{"formula": "dissociation of gaseous ReOF⁺ into ReF and O⁺", "xc": "ωB97M-V//ωB97X-D3(BJ)", "remark": "not checked against measurements; a ground state's spin is unsure", "dissociation energy at 0 K [eV]": 10.96}